formula	symmetry	case	functional	remark	surface energy [J/m2]
Hf2CrIn	P4/mmm	(110) surface, 9.2 Å film	hybrid DFT (HSE06)	doubtful: it includes the strain energy of another functional's geometry	2.15
Ti₃Sb (101) surface	I4/mcm	slab thickness = 4.6 Å	DFT-PBEsol	-	1.54
Co₄Ga₃Al (110) surface	P4/mmm	slab thickness = 8.0 Å	DFT (r2SCAN)	-	1.84
CuGaGe (110) surface	F4̄3m	slab thickness = 10.2 Å	DFT (r2SCAN)	-	0.89